First-principles data

compound & space group & system & theory & remark & result \\
\hline
a-SiO$_{2}$ (4.1 Si-CH$_{3}$/nm²) & - & O atom (in a molecule with no bond to the surface; bonded to C; accepting an H bond from O) of intact adsorbed hexafluoroacetylacetone (enol), at a coverage of 0.69/nm² & PBEsol ΔSCF on r2SCAN+rVV10 geometries & not checked against measurements; one small patch, and a learned potential made the glass; at best metastable, as a reacted form is lower & core-level O 1s binding-energy shift (relative to O bonded to C in gaseous Hhfac) -1.55 eV \\
bare RuAl (110) substrate & - & O atom (in CHO2; bonded to C, and to Al and Ru of the surface) of reacted HCOOH (split into CHO2 (on Al and Ru) and H (on Ru)), at a coverage of 1.00/nm² & PBEsol ΔSCF on r2SCAN+rVV10 geometries & not checked against measurements; other products may be lower & O 1s binding energy shift relative to O bonded to C in gas-phase HCOOH (work function of the adsorbate-free surface added) -2.71 eV \\
amorphous InGaZnO_x (In/Ga/Zn molar ratio 1/1/2) & - & O atom (of a hydroxyl; neighbours Ga at 1.95 Å (which has 4 O), Zn at 2.01 Å (4 O), In at 2.35 Å (5 O); H at 0.981 Å; 0.98 Å from the defect) at interstitial H (charge +1; as a hydroxyl; nearest metals Ga at 2.5 Å, Zn at 2.6 Å, Zn at 2.6 Å, Ga at 2.7 Å and In at 2.7 Å) & LAK ΔSCF on r2SCAN geometries & a learned potential made the glass; without the cell's charged background, about 0.2 eV higher per unit of positive charge & O 1s binding energy relative to the average for oxygen in the defect-free film 1.95 eV \\
amorphous InGaZnO$_{4}$ with 6.9 OH groups/nm² & - & O atom (bonded to C, and to Ga of the surface) of intact adsorbed HCOOH, at a coverage of 0.86/nm² & PBEsol ΔSCF on r2SCAN+rVV10 geometries & not checked against measurements; one small patch, and a learned potential made the glass; the surface is metastable, as it has a lower form & O 1s core-electron binding energy shift (ΔCEBE) relative to O bound to C in an isolated HCOOH molecule -1.71 eV \\
Ru(0001)-(2×2) with 0.25 ML of O in hcp sites & - & O atom (bonded to Mo, and to 2 Ru of the surface) of intact adsorbed MoO2Cl2, at a coverage of 0.99/nm² & RPBE ΔSCF on r2SCAN+rVV10 geometries & not checked against measurements; at best metastable, as a reacted form is lower & O 1s binding energy shift relative to O bonded to Mo in gas-phase MoO$_{2}$Cl$_{2}$ (work function of the adsorbate-free surface added) -3.33 eV \\
monoclinic HfO2 & P21/c & Si on Hf's site, charge 0, atom: O with 3 Hf at 2.06 to 2.16 Å, 2.8 Å from the defect & PBEsol ΔSCF on r2SCAN geometries & such values missed their lab check & O 1s XPS chemical shift vs. the equivalent site in the defect-free crystal -0.76 eV; O 1s core-level shift with respect to the site-averaged pristine bulk value -0.52 eV \\
amorphous InGaZnO_x (In/Ga/Zn molar ratio 3/1/1) & - & O atom (neighbours Zn at 1.90 Å (which has 4 O), Zn at 1.91 Å (5 O), In at 2.01 Å (4 O); 1.8 Å from the defect) at an O vacancy holding one H (charge -1; as H on metal; the missing O was bonded to 2 In and 2 Zn; nearest metals Ga at 1.6 Å, In at 1.6 Å, Zn at 2.1 Å, Ga at 3.2 Å and Zn at 3.4 Å) & HSE06 ΔSCF on r2SCAN geometries & not checked against measurements; a learned potential made the glass; it may ionize in a larger cell; metals trap two of the electrons, and in HSE06 such forms are almost never as stable as charge +1; without the cell's charged background, about 0.2 eV higher per unit of positive charge & O 1s binding energy relative to the average for oxygen in the defect-free film -1.44 eV \\
Ir(111), with a quarter layer of O in fcc hollows (2×2) & - & O atom (bonded to O, and to Ir of the surface) of intact adsorbed O2, coverage 0.98 per nm² & PBEsol ΔSCF on r2SCAN+rVV10 geometries & not checked against measurements & O 1s binding energy shift relative to O bonded to 2 H in gas-phase H$_{2}$O, with the work function of the adsorbate-free surface added -3.27 eV \\
Si & - & N$_\text{i}$–O$_\text{i}$ pair, charge +1, atom: O with 3 Si at 1.77 to 1.83 Å, part of the defect & PBEsol ΔSCF on r2SCAN geometries & such values missed their lab check; one k-point can split like atoms by about 0.3 eV & O 1s core-level binding energy shift relative to interstitial O in charge state 0 1.95 eV \\
SiO$_{2}$-covered Si(001) (model #2) & - & O atom (bonded to 2 Si at 1.63 to 1.65 Å with an angle of 157°; 4.6 Å from the defect's centre; 0.5 Å into the amorphous SiO2 from the interface) at a regular Si-Si bond with added 2 F (charge 0; 1.1 Å into the Si from the interface) in a stack & r2SCAN ΔSCF on HSE06 geometries & atoms' shifts narrowly missed their lab check; one small model of the interface & O 1s core-electron binding energy shift (ΔCEBE), zeroed at the interior average of the amorphous SiO$_{2}$ film without the defect -0.91 eV \\
unstrained Si$_{0.5}$Ge$_{0.5}$(001) with an overlayer of SiO$_{2}$ & - & O atom (bonded to 2 Si at 1.63 to 1.67 Å with an angle of 117°; 3.1 Å from the defect's centre; 0.4 Å into the amorphous SiO2 from the interface) at a Ge dangling bond (backed by two Si and one Ge) (charge +1; 1.7 Å into the Si0.5Ge0.5 from the interface) in a stack & r2SCAN ΔSCF on HSE06 geometries & atoms' shifts narrowly missed their lab check; one small model of the interface; the alloy is an ordered stand-in; a final state kept from drawing electrons into an empty level & O 1s core-level shift (CLS) referenced to the same atom in the defect-free cell 0.45 eV \\
amorphous indium-zinc oxide (1:3 In:Zn) & - & O atom (neighbours Zn at 1.89 Å (which has 4 O), Zn at 1.94 Å (4 O), Zn at 1.98 Å (4 O), Zn at 2.08 Å (4 O)), pristine, quenched model 2 & HSE06 ΔSCF on r2SCAN geometries & not checked against measurements; a learned potential made the glass & O 1s binding energy relative to the average for oxygen in the defect-free film 0.52 eV \\
clean bixbyite Y$_{2}$O$_{3}$(111) surface & - & O atom (in ClMoO2; bonded to Mo) of reacted MoO2Cl2 (split into ClMoO2 (on O and Y) and Cl (on Y)), at a coverage of 0.52/nm² & HSE06 ΔSCF on r2SCAN+rVV10 geometries & not checked against measurements; other products may be lower & O 1s core-electron binding energy shift (ΔCEBE) relative to O bound to Mo in an isolated MoO$_{2}$Cl$_{2}$ molecule -2.80 eV \\
amorphous InGaZnO_x (In/Ga/Zn molar ratio 3/1/2) & - & O atom (neighbours Zn at 1.86 Å (which has 4 O), Zn at 1.90 Å (4 O), In at 2.07 Å (5 O); 3.94 Å from the defect) at an O vacancy holding two H (charge 0; as two H on metals; the missing O was bonded to 1 In, 1 Ga and 2 Zn; nearest metals Zn at 1.9 Å, Ga at 1.9 Å, Zn at 2.2 Å, In at 2.8 Å and Ga at 3.4 Å) & LAK ΔSCF on r2SCAN geometries & not checked against measurements; a learned potential made the glass & O 1s binding energy relative to the average for oxygen in the defect-free film -0.54 eV \\
OH-terminated anatase TiO$_{2}$(001) (4.7 terminal OH nm⁻²) & - & O atom (in C4H13N2OTi; bonded to H and Ti; accepting an H bond from O) of the adsorbed product of the step O-Ti(NMe2)3* + H2O → O-Ti(NMe2)2(OH)* + HNMe2 (earlier: Ti(NMe2)4 binds at O-H and loses NMe2 as HNMe2), at a coverage of 0.78/nm² & PBEsol ΔSCF on r2SCAN+rVV10 geometries & not checked against measurements; the real surface's full reconstruction is left out; the product may have lower forms & O 1s CLS relative to O coordinated to 2 H in an isolated H$_{2}$O molecule -2.98 eV \\
bare NiAl(110) & - & O atom (bonded to C, and to Al of the surface) of intact adsorbed acetic acid, coverage 1.08 per nm² & PBEsol ΔSCF on r2SCAN+rVV10 geometries & not checked against measurements; at best metastable, as a reacted form is lower & O 1s binding energy shift relative to O bonded to C in gas-phase AcOH (work function of the adsorbate-free surface added) -0.71 eV \\
TiN(001)/a-SiO$_{2}$/TiN(001) MIM structure with 1.7 added oxygen atoms per nm² & - & O atom (bonded to 2 Si at 1.60 to 1.63 Å with an angle of 135°; 3.6 Å into the amorphous SiO2 from the electrode's outer plane) in a stack & PBEsol ΔSCF on r2SCAN geometries & atoms' shifts narrowly missed their lab check; one small model of the interface; the shift's zero is unsure by a few tenths of an eV & O 1s CLS vs. mean BE in a-SiO$_{2}$ at 3–5.5 Å from the metal 0.23 eV; initial-state contribution to the O 1s core-level shift relative to the mean line in the amorphous SiO$_{2}$ at 3 to 5.5 Å from the metal 0.23 eV; screening contribution to the O 1s binding energy shift relative to the average at 3–5.5 Å from the metal in amorphous SiO$_{2}$ 0.00 eV \\
α-Al$_{2}$O$_{3}$ & - & Co$_\text{Al}$, charge 0, atom: O with 3 Al at 1.85 to 1.96 Å and 1 Co at 1.92 Å, 1.9 Å from the defect & HSE06 ΔSCF on r2SCAN geometries & such values missed their lab check & O 1s binding energy shift with respect to the pristine bulk -0.23 eV \\
TiN(001)/a-HfO$_{2}$/TiN(001) MIM structure with 5.2 added oxygen atoms per nm² & - & O atom (bonded to 2 Hf at 1.96 to 1.97 Å with an angle of 132°; 0.8 Å from the defect's centre; 2.8 Å into the amorphous HfO2 from the electrode's outer plane) at an O vacancy (2.1 Å into the amorphous HfO2 from the electrode's outer plane) in a stack & LAK ΔSCF on r2SCAN geometries & atoms' shifts narrowly missed their lab check; one small model of the interface; the stack has a lower, rebuilt form; includes a wider rearrangement of the stack; atoms move off their sites & O 1s core-level shift (CLS) referenced to the same atom in the defect-free cell -0.62 eV \\
a-In$_{2}$O$_{3}$ & - & O atom (neighbours In at 2.08 Å (which has 5 O), In at 2.09 Å (6 O), In at 2.21 Å (5 O); 3.62 Å from the defect) at an O vacancy holding one H (charge +1; as H on metal; the missing O was bonded to 3 In; nearest metals In at 2.1 Å, In at 2.3 Å, In at 3.1 Å, In at 3.7 Å and In at 3.9 Å) & HSE06 ΔSCF on r2SCAN geometries & not checked against measurements; a learned potential made the glass; includes a lasting rearrangement of the glass; without the cell's charged background, about 0.2 eV higher per unit of positive charge & O 1s binding energy relative to the average for oxygen in the defect-free film -0.27 eV \\
monoclinic HfO2(001) on amorphous SiO2 & - & O atom (bonded to 4 Hf at 2.10 to 2.45 Å; 2.4 Å from the defect's centre; 2.5 Å into the monoclinic HfO2 from the interface) at an O vacancy (charge +1; spin moment 1 μB; 1.5 Å into the monoclinic HfO2 from the interface) in a stack & r2SCAN ΔSCF on HSE06 geometries & atoms' shifts narrowly missed their lab check; one small model of the interface; the mean of any spin-split line & O 1s core-level shift (CLS) referenced to the same atom in the defect-free cell 0.51 eV \\
amorphous InGaZnO_x (In/Ga/Zn molar ratio 3/2/1) & - & O atom (of a hydroxyl; neighbours Ga at 1.88 Å (which has 5 O), In at 2.42 Å (5 O); H at 0.972 Å; 0.97 Å from the defect) at interstitial H (charge -1; as a hydroxyl; nearest metals Ga at 2.4 Å, In at 2.8 Å, In at 2.9 Å, In at 3.1 Å and Ga at 3.1 Å) & r2SCAN ΔSCF & a learned potential made the glass; metals trap two of the electrons, and in HSE06 such forms are almost never as stable as charge +1; includes a lasting rearrangement of the glass; without the cell's charged background, about 0.2 eV higher per unit of positive charge & O 1s binding energy relative to the average for oxygen in the defect-free film 0.97 eV \\
amorphous HfO2 on monolayer MoS2 & - & O atom (bonded to 1 H at 0.97 Å and 2 Hf at 2.10 to 2.17 Å; bonded to the added H; 1.1 Å into the amorphous HfO2 from the interface) at interstitial H (charge +1; 0.2 Å into the amorphous HfO2 from the interface) in a stack & PBEsol ΔSCF on HSE06+D3(BJ) geometries & atoms' shifts narrowly missed their lab check; one small model of the interface & O 1s core-level shift (CLS) referenced to the same atom in the defect-free cell 2.42 eV; O 1s initial-state shift referenced to the same atom without the defect 1.68 eV; final-state term of ΔE$_{B}$(O 1s) relative to the same atom in the defect-free model 0.74 eV \\
Al2O3 on Al0.25Ga0.75N(0001) & - & O atom (bonded to 3 Al at 1.78 to 2.00 Å; 6.4 Å from the defect's centre; 5.0 Å into the amorphous Al2O3 from the interface at the Ga face (0001) of Al0.25Ga0.75N) at an O vacancy (charge +1; spin moment 1 μB; 3.2 Å into the amorphous Al2O3 from the interface at the N face (000-1) of Al0.25Ga0.75N) in a stack & r2SCAN ΔSCF on HSE06 geometries & atoms' shifts narrowly missed their lab check; one small model of the interface; the glass has partly ordered; the mean of any spin-split line & O 1s core-level shift (CLS) referenced to the same atom in the defect-free cell 0.22 eV \\